[r2SCAN meta-GGA] monoclinic Fe5O3F7 (C2), Fe-57 Moessbauer spectrometry: average isomer shift relative to α-Fe = 0.77 mm/s
[r2SCAN meta-GGA] orthorhombic Fe6Ti5Hf (Cmmm), Fe-57 Moessbauer spectrometry: average isomer shift relative to α-Fe = -0.25 mm/s